Crystal	System	Functional	Remark	Result
bare silicon (001) wafer surface, 2×1 reconstructed	reaction Ge (adatom) + Si (top layer) → Ge (top layer) + Si (adatom) (an adatom's exchange into the top layer), 2.36 nm² supercell	r²SCAN+rVV10	a bare dimer is flat rather than buckled in some state; a structure isn't fully relaxed; its electronic state is in doubt	zero-point correction to the activation barrier -0.02 eV
otherwise H-passivated Si(110) surface	reaction SiH3Cl(g) → SiH2Cl* + H* (dissociative adsorption) at two bonded surface atoms (bare Si and bare Si), 1.25 nm² supercell	r²SCAN+rVV10	-	zero-point correction to the activation barrier (from the adsorbed state) -0.01 eV; zero-point correction to the transition-state energy (relative to the separated reactants) 0.02 eV; zero-point correction to the adsorption energy before reaction 0.03 eV; zero-point correction to the reaction energy (from the separated reactants to the product) 0.05 eV
α-cristobalite SiO2(101) with 4.9 ≡Si-OH per nm² (one OH per surface Si bearing it)	etch step (*NH)(*O)2SiF + HCl(g) → (*O)2SiClF···*NH2 (HCl adding across the Si-N back bond; NH in place of one of the site's O neighbours), 1.63 nm² supercell	r²SCAN+rVV10	-	zero-point correction to the activation barrier (from the adsorbed state) 0.11 eV; zero-point correction to the transition-state energy (relative to the separated reactants) 0.16 eV; zero-point correction to the adsorption energy before reaction 0.05 eV; zero-point correction to the reaction energy (from the separated reactants to the product) 0.19 eV
Si(001)-2×1 with H background coverage around the reaction site and one C atom just beneath that site	reaction Ge2H6(g) → GeH3* + GeH3* (dissociative adsorption) at the two atoms of one dimer (bare Si and bare Si), 2.36 nm² supercell	r²SCAN+rVV10	-	zero-point correction to the activation barrier (from the adsorbed state) 0.01 eV; zero-point correction to the transition-state energy (relative to the separated reactants) 0.02 eV; zero-point correction to the adsorption energy before reaction 0.01 eV; zero-point correction to the reaction energy (from the separated reactants to the product) 0.04 eV